DFT results

formula	case	method	remark	result
an isolated pair of neutral O and Hf atoms	lowest electronic state found, the interaction energy over the bare nuclei's repulsion	scalar-relativistic r²SCAN	not checked against measurements; lacks spin-orbit coupling, which matters here	screening function (0.8 Å apart) 0.0136; screening function (0.9 Å apart) 0.00855; screening function (1 Å apart) 0.00522; screening function (1.1 Å apart) 0.00294; screening function (1.2 Å apart) 0.00132; screening function (1.3 Å apart) 0.000161
an isolated pair of neutral Ti and Y atoms	lowest electronic state found, the interaction energy over the bare nuclei's repulsion	scalar-relativistic r²SCAN	not checked against measurements; r2SCAN's free Ti atom has a configuration that isn't the lowest in CCSD(T)	screening function (1.5 Å apart) 0.00147; screening function (1.6 Å apart) 0.000892; screening function (1.8 Å apart) 0.000232; screening function (2 Å apart) -4.96e-05; screening function (2.2 Å apart) -0.000191
isolated S⁰–Pb⁰ atom pair	lowest electronic state found, the interaction energy over the bare nuclei's repulsion	scalar-relativistic r²SCAN	not checked against measurements	screening function (0.7 Å apart) 0.0239; screening function (0.8 Å apart) 0.0166; screening function (0.9 Å apart) 0.0116
isolated Zr⁰–La⁰ atom pair	lowest electronic state found, the interaction energy over the bare nuclei's repulsion	scalar-relativistic r²SCAN	not checked against measurements; r2SCAN's free Zr atom has a configuration that isn't the lowest in CCSD(T); r2SCAN's free La atom has a configuration that isn't the lowest in CCSD(T)	screening function (1.1 Å apart) 0.00583; screening function (1.2 Å apart) 0.00421; screening function (1.3 Å apart) 0.00302; screening function (1.4 Å apart) 0.00211; screening function (1.5 Å apart) 0.00145; screening function (1.6 Å apart) 0.000963
an isolated pair of neutral Si and Y atoms	lowest electronic state found, the interaction energy over the bare nuclei's repulsion	scalar-relativistic r²SCAN	not checked against measurements	screening function (1.1 Å apart) 0.0104; screening function (1.2 Å apart) 0.00745; screening function (1.3 Å apart) 0.00522; screening function (1.4 Å apart) 0.00360; screening function (1.5 Å apart) 0.00244; screening function (1.6 Å apart) 0.00160
isolated Al⁰–Pb⁰ atom pair	lowest electronic state found, the interaction energy over the bare nuclei's repulsion	scalar-relativistic r²SCAN	not checked against measurements; lacks spin-orbit coupling, which matters here	screening function (1 Å apart) 0.00879; screening function (1.1 Å apart) 0.00622; screening function (1.2 Å apart) 0.00446; screening function (1.3 Å apart) 0.00321; screening function (1.4 Å apart) 0.00231; screening function (1.5 Å apart) 0.00165
isolated S⁰–Sb⁰ atom pair	lowest electronic state found, the interaction energy over the bare nuclei's repulsion	scalar-relativistic r²SCAN	not checked against measurements	screening function (2 Å apart) -0.000491; screening function (2.2 Å apart) -0.000677
isolated O⁰–Ge⁰ atom pair	lowest electronic state found, the interaction energy over the bare nuclei's repulsion	scalar-relativistic r²SCAN	not checked against measurements	screening function (0.15 Å apart) 0.353; screening function (0.2 Å apart) 0.268; screening function (0.25 Å apart) 0.212; screening function (0.3 Å apart) 0.172; screening function (0.35 Å apart) 0.136; screening function (0.4 Å apart) 0.107